1. 4H-SiC, H–Al complex (Hᵢ–Al(Si)), k configuration on the Si sublattice, M(q = -1) = 1 μ_B, M(q = -2) = 0 μ_B: HISS (remark: one charge is never the lowest (negative U); the pair isn't bound at some charges; from an extrapolated curve; such barriers missed their lab check, and real ones can be far lower) classical hole trapping barrier from configuration-coordinate potential energy curves, defect charge -2 before capture 0.75 eV